DFT results

With optPBE-vdW, we obtain for CsIn2 in No. 74 a N(E) within ~0.2 eV of E_F of 0.840 states/eV per atom.
With WC, we obtain for LaGe in No. 62 a N(E) within ~0.2 eV of E_F of 0.853 states/eV per atom.
With AM05, we obtain for MoPt in Pmma (-2.4% biaxial strain in the (010) plane) a N(E) within ~0.2 eV of E_F of 0.766 states/eV per atom, a mean carrier speed at the Fermi energy of 3.496 10⁵ m/s, an E_strained − E_unstrained of 35.05 meV per atom and an average in-plane stress (tensile positive) of -15.62 GPa.
With LDA, we obtain for TiTa2VC3 in No. 160 a N(E) within ~0.2 eV of E_F of 0.627 states/eV per atom.
Calculations on HfSTe in No. 12 with rVV10 yield a N(E) within ~0.2 eV of E_F of 0.143 states/eV per atom.
With GGA-PBEsol, we obtain for Y2HfTi3Ir4 in No. 21 (+1.6% axial strain along [100] at fixed cross-section) a N(E) within ~0.2 eV of E_F of 0.982 states/eV per atom, an E_strained − E_unstrained of 3.251 meV per atom and a uniaxial normal stress (compression negative) of 3.289 GPa.
With r2SCAN+SOC, we obtain for Ca2AuMg in No. 123 a N(E) within ~0.2 eV of E_F of 0.681 states/eV per atom and a mean carrier speed at the Fermi energy of 4.927 10⁵ m/s.
Calculations on La3Ge in No. 139 with AM05 yield a N(E) within ~0.2 eV of E_F of 1.176 states/eV per atom and a mean carrier speed at the Fermi energy of 4.173 10⁵ m/s.